compound & symmetry & method & bulk modulus [GPa] \\
\hline
tetragonal ordered ZnSe0.2Te0.8 & I-4 & Stillinger-Weber (force field) & 62 \\
monoclinic ordered Hf0.5Zr0.5Sn0.5Ge0.5O4 & Pm & SevenNet-l3i5 (machine-learned potential) & 196 \\
cubic Lu3Ni4Sb4Y & P-43m & DFT-PBEsol & 106 \\
rhombohedral Cu3InO2 & R-3m & WC & 66 \\